monoclinic ZrO2 (P21/c), Ta on Zr's site next to interstitial O, charge 0, spin 1/2, about C1 symmetry by DFT-HSE06 (remark: this charge is never the stable one) -> spin population summed over all O atoms 1.05 electrons, spin population summed over all Ta atoms 0.00 electrons, spin population summed over all Zr atoms -0.05 electrons
α-quartz SiO2 (P3221), S on O's site next to interstitial O, charge -1, spin 1/2, about C1 symmetry by DD-PBE0 on HSE06 geometries (remark: this charge is never the stable one) -> spin population summed over all O atoms 0.25 electrons, spin population summed over all S atoms 0.77 electrons, spin population summed over all Si atoms -0.01 electrons